{"formula": "PdS₈Ti₄", "sg": "C2/m", "case": "neutral vacancy on the S sublattice (site 2 of 3), 26-atom supercell, elemental reference states", "xc": "PET-OMat-S (machine-learned potential)", "ΔE_f [eV]": 1.94}
{"formula": "CdHg₂S₃", "sg": "I4̄m2", "case": "neutral vacancy on the S sublattice (next to 4 Hg), 30-atom supercell, elemental reference states", "xc": "hybrid DFT (HSE06)", "remark": "doubtful: it includes the strain energy of another functional's geometry", "ΔE_f [eV]": 1.58}
{"formula": "InN₂Sc", "sg": "C2/c", "case": "neutral N self-interstitial, 32-atom supercell, elemental reference states", "xc": "hybrid DFT (HSE06)", "remark": "doubtful: it includes the strain energy of another functional's geometry", "ΔE_f [eV]": 3.86}
{"formula": "InIrO₈Sc₂", "sg": "Cmmm", "case": "neutral vacancy on the O sublattice (next to 1 Ir), 24-atom supercell, elemental reference states", "xc": "MACE-MPA-0 (machine-learned potential)", "ΔE_f [eV]": 1.58}